Task: estimate the DFT-r2SCAN result for calcium fluoride hydride in #26.
Answer: volume per atom 12.1 A^3/atom

Q: What does DFT-PBEsol give for CuRuO4 in #14?
A: The volume per atom is 10.0 A^3/atom.